First-principles data

luzonite Ga$_{3}$AlAs$_{4}$, Bi dopant on a Ga site (Bi$_{\mathrm{Ga}}$), ordered phase of the alloy; HSE06; distance from the Bi atom to its nearest neighbour, As (charge +2) 2.66 Å; displacement of the Bi atom from the lattice site (charge +2) 0.00 Å; distance from the Bi atom to its nearest neighbour, As (charge +1) 2.73 Å; displacement of the Bi atom from the lattice site (charge +1) 0.01 Å